{"formula": "wurtzite AlN", "sg": "P63mc", "case": "Hf on Al's site next to a vacancy of Al, charge 0, spin 1, about Cs symmetry, nucleus: N with 4 Al at 1.89 to 1.90 Å, 2.89 Å from the atom with the most spin, mean of 2 alike", "xc": "DD-PBE0 on HSE06 geometries", "isotropic ¹⁴N hyperfine coupling a [MHz]": 1.82, "axial ¹⁴N hyperfine coupling b (A∥ = a + 2b) [MHz]": 0.98, "quadrupole coupling eQVzz/h of ¹⁴N [MHz]": -0.06, "net spin on the atom (in its Voronoi cell) [electrons]": 0.033}